We ran SevenNet-l3i5 (machine-learned potential) on tetragonal Mg5Pd4Sn [P4/mmm, #123] and found that its min. optical phonon freq. at Γ (imag. as negative) is 35.49 cm^-1.
When rhombohedral Sc4IrCu2Zn [R-3m, #166] is calculated with MACE-MPA-0 (machine-learned potential), the min. optical phonon freq. at Γ (imag. as negative) is 72.59 cm^-1.
When rhombohedral Ir3Co2 [R-3m, #166] is calculated with PET-OMat-S (machine-learned potential), the min. optical phonon freq. at Γ (imag. as negative) is 63.52 cm^-1.
When rhombohedral Pd5Ni [R32, #155] is calculated with MACE-MPA-0 (machine-learned potential), the min. optical phonon freq. at Γ (imag. as negative) is 67.23 cm^-1.